AMSET without the carriers' screening of phonons (r²SCAN's bands fitted to HSE06's, with spin-orbit coupling) gives sodium sulfite (space group P$\bar{3}$, #147) a mobility of electrons at 600 K by AMSET of 1 cm²/(V s), a peak power factor with electrons at 600 K by AMSET of 1.7 μW/(cm K²), a Seebeck coefficient with 10¹⁹ electrons per cm³ at 600 K by AMSET of -461 μV/K, a peak figure of merit with electrons at 600 K for an assumed lattice of 0.09, a mobility of electrons at 600 K by AMSET along the second-best axis of 1 cm²/(V s) and a rate at which polar phonons scatter electrons in the pure crystal at 600 K of 941.1 per ps.
AMSET without the carriers' screening of phonons (r²SCAN's bands fitted to HSE06's, with spin-orbit coupling) predicts that CaIn$_{2}$P$_{2}$ (space group P6$_{3}$/mmc, #194) has a mobility of electrons at 600 K by AMSET of 72 cm²/(V s), a peak power factor with electrons at 600 K by AMSET of 35.2 μW/(cm K²), a Seebeck coefficient with 10¹⁹ electrons per cm³ at 600 K by AMSET of -331 μV/K, a peak figure of merit with electrons at 600 K for an assumed lattice of 0.72, a mobility of electrons at 600 K by AMSET along the second-best axis of 65 cm²/(V s) and a rate at which polar phonons scatter electrons in the pure crystal at 600 K of 71.0 per ps.
AMSET without the carriers' screening of phonons (r²SCAN's bands fitted to HSE06's, with spin-orbit coupling) predicts that HgZnTe$_{2}$ (space group P$\bar{4}$m2, #115) has a mobility of electrons at 600 K by AMSET of 388 cm²/(V s), a Seebeck coefficient with 10¹⁹ electrons per cm³ at 600 K by AMSET of -95 μV/K, a mobility of electrons at 600 K by AMSET along the second-best axis of 415 cm²/(V s), a rate at which polar phonons scatter electrons in the pure crystal at 600 K of 55.0 per ps, a share of polar phonons in the pure crystal's scattering of electrons at 600 K of 96 % and a ratio of the best axis's peak power factor with electrons at 600 K by AMSET to the worst axis's at that doping of 1.2.
AMSET, without screening, in r²SCAN with spin-orbit coupling predicts that AlGeTe$_{3}$ (space group P$\bar{3}$1m, #162) (temperature: 600, carriers: electrons, doping: 19) has a mobility of electrons at 600 K by AMSET of 42 cm²/(V s), a Seebeck coefficient with 10¹⁹ electrons per cm³ at 600 K by AMSET of -446 μV/K and a peak power factor with electrons at 600 K by AMSET of 39.1 μW/(cm K²).
AMSET without the carriers' screening of phonons (r²SCAN's bands fitted to HSE06's, with spin-orbit coupling) gives AgMg$_{2}$AlSe$_{4}$ (space group I$\bar{4}$2m, #121) a mobility of electrons at 600 K by AMSET of 88 cm²/(V s), a peak power factor with electrons at 600 K by AMSET of 3.8 μW/(cm K²), a Seebeck coefficient with 10¹⁹ electrons per cm³ at 600 K by AMSET of -188 μV/K, a peak figure of merit with electrons at 600 K for an assumed lattice of 0.19, a mobility of electrons at 600 K by AMSET along the second-best axis of 87 cm²/(V s) and a rate at which polar phonons scatter electrons in the pure crystal at 600 K of 90.8 per ps.
AMSET without the carriers' screening of phonons (r²SCAN's bands fitted to HSE06's, with spin-orbit coupling) gives olivine-type Mg$_{2}$SiS$_{4}$ a mobility of electrons at 600 K by AMSET of 16 cm²/(V s), a peak power factor with electrons at 600 K by AMSET of 3.2 μW/(cm K²), a Seebeck coefficient with 10¹⁹ electrons per cm³ at 600 K by AMSET of -291 μV/K, a peak figure of merit with electrons at 600 K for an assumed lattice of 0.15, a mobility of electrons at 600 K by AMSET along the second-best axis of 19 cm²/(V s) and a rate at which polar phonons scatter electrons in the pure crystal at 600 K of 222.0 per ps.
AMSET without the carriers' screening of phonons (r²SCAN's bands fitted to HSE06's, with spin-orbit coupling) predicts that ZnAlAsS (space group R3m, #160) has a mobility of electrons at 600 K by AMSET of 115 cm²/(V s), a peak power factor with electrons at 600 K by AMSET of 6.7 μW/(cm K²), a Seebeck coefficient with 10¹⁹ electrons per cm³ at 600 K by AMSET of -197 μV/K, a peak figure of merit with electrons at 600 K for an assumed lattice of 0.26, a mobility of electrons at 600 K by AMSET along the second-best axis of 114 cm²/(V s) and a rate at which polar phonons scatter electrons in the pure crystal at 600 K of 66.3 per ps.
AMSET without the carriers' screening of phonons (r²SCAN's bands fitted to HSE06's, with spin-orbit coupling) predicts that magnesium tetraboride (space group Pnma, #62) has a mobility of electrons at 600 K by AMSET of 27 cm²/(V s), a peak power factor with electrons at 600 K by AMSET of 29.7 μW/(cm K²), a Seebeck coefficient with 10¹⁹ electrons per cm³ at 600 K by AMSET of -447 μV/K, a peak figure of merit with electrons at 600 K for an assumed lattice of 0.97, a mobility of electrons at 600 K by AMSET along the second-best axis of 24 cm²/(V s) and a rate at which polar phonons scatter electrons in the pure crystal at 600 K of 125.1 per ps.
AMSET without the carriers' screening of phonons (r²SCAN's bands fitted to HSE06's, with spin-orbit coupling) predicts that Rb2Zn5As4 (space group Cmcm) has a mobility of electrons at 600 K by AMSET of 113 cm²/(V s), a peak power factor with electrons at 600 K by AMSET of 10.1 μW/(cm K²), a Seebeck coefficient with 10¹⁹ electrons per cm³ at 600 K by AMSET of -234 μV/K, a peak figure of merit with electrons at 600 K for an assumed lattice of 0.44, a mobility of electrons at 600 K by AMSET along the second-best axis of 121 cm²/(V s) and a rate at which polar phonons scatter electrons in the pure crystal at 600 K of 70.1 per ps.
AMSET without the carriers' screening of phonons (r²SCAN's bands fitted to HSE06's, with spin-orbit coupling) predicts that MgCd2O3 (space group Cmc21) has a mobility of electrons at 600 K by AMSET of 33 cm²/(V s), a peak power factor with electrons at 600 K by AMSET of 2.5 μW/(cm K²), a Seebeck coefficient with 10¹⁹ electrons per cm³ at 600 K by AMSET of -216 μV/K, a peak figure of merit with electrons at 600 K for an assumed lattice of 0.13, a mobility of electrons at 600 K by AMSET along the second-best axis of 34 cm²/(V s) and a rate at which polar phonons scatter electrons in the pure crystal at 600 K of 148.4 per ps.
AMSET without the carriers' screening of phonons (r²SCAN's bands fitted to HSE06's, with spin-orbit coupling) gives ZnBeTe2 (space group I-42d) (temperature: 600, bands: hse06, carriers: electrons, doping: 19) a mobility of electrons at 600 K by AMSET of 52 cm²/(V s), a mobility of electrons at 600 K by AMSET along the second-best axis of 70 cm²/(V s), a share of polar phonons in the pure crystal's scattering of electrons at 600 K of 91 %, a rate at which polar phonons scatter electrons in the pure crystal at 600 K of 71.1 per ps, a mobility with 10¹⁹ electrons per cm³ at 600 K by AMSET of 37 cm²/(V s) and a conductivity with 10¹⁹ electrons per cm³ at 600 K by AMSET of 60 S/cm.
AMSET without the carriers' screening of phonons (r²SCAN's bands fitted to HSE06's, with spin-orbit coupling) predicts that AgGa2AsSe2 (space group I-4m2) has a mobility of electrons at 600 K by AMSET of 408 cm²/(V s), a peak power factor with electrons at 600 K by AMSET of 7.1 μW/(cm K²), a Seebeck coefficient with 10¹⁹ electrons per cm³ at 600 K by AMSET of -130 μV/K, a peak figure of merit with electrons at 600 K for an assumed lattice of 0.34, a mobility of electrons at 600 K by AMSET along the second-best axis of 457 cm²/(V s) and a rate at which polar phonons scatter electrons in the pure crystal at 600 K of 35.2 per ps.
AMSET without the carriers' screening of phonons (r²SCAN's bands fitted to HSE06's, with spin-orbit coupling) gives zinc indium selenide (space group I$\bar{4}$, #82) a mobility of electrons at 600 K by AMSET of 105 cm²/(V s), a peak power factor with electrons at 600 K by AMSET of 4.0 μW/(cm K²), a Seebeck coefficient with 10¹⁹ electrons per cm³ at 600 K by AMSET of -172 μV/K, a peak figure of merit with electrons at 600 K for an assumed lattice of 0.20, a mobility of electrons at 600 K by AMSET along the second-best axis of 109 cm²/(V s) and a rate at which polar phonons scatter electrons in the pure crystal at 600 K of 89.4 per ps.
AMSET without the carriers' screening of phonons (r²SCAN's bands fitted to HSE06's, with spin-orbit coupling) predicts that Hf$_{2}$N$_{2}$S (space group Immm, #71) has a mobility of electrons at 600 K by AMSET of 14 cm²/(V s), a peak power factor with electrons at 600 K by AMSET of 15.5 μW/(cm K²), a Seebeck coefficient with 10¹⁹ electrons per cm³ at 600 K by AMSET of -427 μV/K, a peak figure of merit with electrons at 600 K for an assumed lattice of 0.57, a mobility of electrons at 600 K by AMSET along the second-best axis of 20 cm²/(V s) and a rate at which polar phonons scatter electrons in the pure crystal at 600 K of 174.2 per ps.
AMSET without the carriers' screening of phonons (r²SCAN's bands fitted to HSE06's, with spin-orbit coupling) gives Ca$_{2}$BiO$_{2}$(AsO$_{4}$) (space group Cmc2$_{1}$, #36) a mobility of electrons at 600 K by AMSET of 2 cm²/(V s), a peak power factor with electrons at 600 K by AMSET of 2.3 μW/(cm K²), a Seebeck coefficient with 10¹⁹ electrons per cm³ at 600 K by AMSET of -426 μV/K, a peak figure of merit with electrons at 600 K for an assumed lattice of 0.13, a mobility of electrons at 600 K by AMSET along the second-best axis of 2 cm²/(V s) and a rate at which polar phonons scatter electrons in the pure crystal at 600 K of 605.9 per ps.
AMSET without the carriers' screening of phonons (r²SCAN's bands fitted to HSE06's, with spin-orbit coupling) predicts that BeCdSi$_{2}$As$_{4}$ (space group I$\bar{4}$, #82) has a mobility of electrons at 600 K by AMSET of 158 cm²/(V s), a peak power factor with electrons at 600 K by AMSET of 65.0 μW/(cm K²), a Seebeck coefficient with 10¹⁹ electrons per cm³ at 600 K by AMSET of -419 μV/K, a peak figure of merit with electrons at 600 K for an assumed lattice of 1.85, a mobility of electrons at 600 K by AMSET along the second-best axis of 147 cm²/(V s) and a rate at which polar phonons scatter electrons in the pure crystal at 600 K of 23.6 per ps.